With MACE-MPA-0 (machine-learned potential), we obtain for Mg2Al3B10 [P6/mmm, no. 191] an elastic stiffness coefficient c44 of 47.19 GPa and a VRH Poisson's ratio of 0.313.
Calculations on CdGaBiTe [Cm, no. 8] with SevenNet-l3i5 (machine-learned potential) yield an elastic stiffness coefficient c44 of 10.82 GPa, a VRH Poisson's ratio of 0.347, a longitudinal wave velocity of the polycrystalline aggregate of 2.876 km/s, an isotropic aggregate VS of 1.392 km/s and a Debye temperature from elastic wave velocities of 142.4 K.
With PET-OMat-S (machine-learned potential), we obtain for GeSb3 [R-3m, no. 166] an elastic stiffness coefficient c44 of 1.96 GPa, a highest Gamma-point phonon wavenumber of the calculated cell of 150.8 1/cm, a ΔH_mix from the R-3m end members Sb and Ge of 14.05 meV per atom and a VRH Poisson's ratio of 0.397.
With MACE-MPA-0 (machine-learned potential), we obtain for CoPdSi4 [R-3m, no. 166] an elastic stiffness coefficient c44 of 58.65 GPa, a VRH Poisson's ratio of 0.371, a longitudinal wave velocity of the polycrystalline aggregate of 6.654 km/s, an isotropic aggregate VS of 3.009 km/s and a Debye temperature from elastic wave velocities of 414.3 K.
Calculations on FeCo4Al3 [P4/mmm, no. 123] with PET-OMat-S (machine-learned potential) yield an elastic stiffness coefficient c44 of 135.8 GPa, a VRH Poisson's ratio of 0.259, a longitudinal wave velocity of the polycrystalline aggregate of 6.753 km/s, an isotropic aggregate VS of 3.853 km/s and a Debye temperature from elastic wave velocities of 562.8 K.
With PET-MAD-S 1.6 (machine-learned potential), we obtain for Y2Sc3In2N7 [I4mm] an elastic stiffness coefficient c44 of 130.6 GPa and a VRH Poisson's ratio of 0.206.
Calculations on tristrontium aluminate [I4/mmm, no. 139] with MACE-MPA-0 (machine-learned potential) yield an elastic stiffness coefficient c44 of 69.64 GPa, a VRH Poisson's ratio of 0.255, a longitudinal wave velocity of the polycrystalline aggregate of 6.735 km/s, an isotropic aggregate VS of 3.861 km/s and a Debye temperature from elastic wave velocities of 539.7 K.
Calculations on PtCuAl3 [P3m1] with EAM (force field) (remark: doubtful: it relaxed to a cell whose proportions differ from the given one's by over 8%) yield an elastic stiffness coefficient c44 of 21.78 GPa, a VRH Poisson's ratio of 0.431, a longitudinal wave velocity of the polycrystalline aggregate of 3.819 km/s, an isotropic aggregate VS of 1.329 km/s and a Debye temperature from elastic wave velocities of 179.3 K.
With GGA-PBEsol, we obtain for BaFeO6I [P312, no. 149] (remark: not the ground state) an elastic stiffness coefficient c44 of 34.65 GPa, a largest local magnetic moment (spin contribution) of 3.886 Bohr magnetons, a VRH Poisson's ratio of 0.322, a longitudinal wave velocity of the polycrystalline aggregate of 5.192 km/s, an isotropic aggregate VS of 2.659 km/s and a Debye temperature from elastic wave velocities of 359.2 K.
Calculations on RhPt4 [I4/m, no. 87] with MACE-MPA-0 (machine-learned potential) yield an elastic stiffness coefficient c44 of 89.03 GPa, a highest Gamma-point phonon wavenumber of the calculated cell of 170.6 1/cm, a VRH Poisson's ratio of 0.373, a longitudinal wave velocity of the polycrystalline aggregate of 4.212 km/s, an isotropic aggregate VS of 1.898 km/s and a Debye temperature from elastic wave velocities of 256.2 K.
Calculations on Zn3S2Te [P6_3mc, no. 186] with Stillinger-Weber (force field) yield an elastic stiffness coefficient c44 of 27.23 GPa, a VRH Poisson's ratio of 0.344, a longitudinal wave velocity of the polycrystalline aggregate of 5.748 km/s, an isotropic aggregate VS of 2.806 km/s and a Debye temperature from elastic wave velocities of 330.6 K.
With GGA-PBEsol, we obtain for BaCuAs [P213] an elastic stiffness coefficient c44 of 29.69 GPa, a VRH Poisson's ratio of 0.347, a longitudinal wave velocity of the polycrystalline aggregate of 3.495 km/s, an isotropic aggregate VS of 1.691 km/s and a Debye temperature from elastic wave velocities of 195.7 K.